compound & space group & case & method & work function φ [eV] \\
\hline
Mg8PdPt2 & Immm & (100) surface & DFT-r2SCAN & 3.78 \\
(10-14) C2HfTa surface & R-3m, No. 166 & - & DFT-r2SCAN & 3.46 \\
(01-11) Te2Tl3 surface & P-3m1, No. 164 & - & DFT-r2SCAN & 4.73 \\
(10-10) Al5Mn surface & P-62m, No. 189 & - & DFT-r2SCAN & 4.04 \\
(0001) HfNi6Si4 surface & R-3m, No. 166 & without spin polarization & DFT-PBEsol & 5.17 \\
(301) Pt2UZn4 surface & P42/mnm, No. 136 & - & DFT-r2SCAN & 3.73 \\
(011) Sn2Ti surface & Fddd, No. 70 & - & DFT-r2SCAN & 3.99 \\
(100) Al9Co3Y2 surface & Cmcm, No. 63 & without spin polarization & DFT-r2SCAN & 4.03 \\
(010) IrSr3 surface & Pnma, No. 62 & - & vdW-DF-cx & 2.62 \\
ScRhAl5 & P4/mmm & (113) surface & DFT-r2SCAN & 4.27 \\
Mg3Ag7In2 & I4/mmm & (100) surface & DFT-r2SCAN & 4.31 \\
Sc2ZnN & Cmcm & (150) surface & DFT-r2SCAN & 3.13 \\
La5Si3 & C2/m & (021) surface & DFT-r2SCAN & 2.47 \\
(103) CdHf2Rh3 surface & P4/mmm, No. 123 & - & DFT-r2SCAN & 4.33 \\
(112) PtYZn surface & Pnma, No. 62 & - & DFT-r2SCAN & 3.66 \\
(210) InOSr3 surface & Pm-3m, No. 221 & - & DFT-r2SCAN & 2.64 \\